At the GFN1-xTB (tight binding) level, ordered AlP0.8As0.2 in I-4m2, #119 shows a cell volume per atom of 21.5 Å3/atom.
At the PET-MAD-S 1.6+D3(BJ) (machine-learned potential) level, Ag3NbSe4 in P-43m shows a cell volume per atom of 29.0 Å3/atom.
According to SevenNet-0 (machine-learned potential), NbCo2Si2 in I4/mmm, #139 has a cell volume per atom of 13.0 Å3/atom.
At the HSE06 level, GaIn2B2As5 in Cm, #8 shows a cell volume per atom of 20.6 Å3/atom.
According to r²SCAN, ordered Sn0.25Ge0.75 in I-42d, #122 has a cell volume per atom of 25.7 Å3/atom.
According to LDA, BaAgGe in P-6m2, #187 has a cell volume per atom of 26.8 Å3/atom.
At the r²SCAN level, CaLa2Cd3 in P4/mmm, #123 shows a cell volume per atom of 29.7 Å3/atom.
At the r²SCAN level, Y2OSeF2 in R-3m shows a cell volume per atom of 15.6 Å3/atom.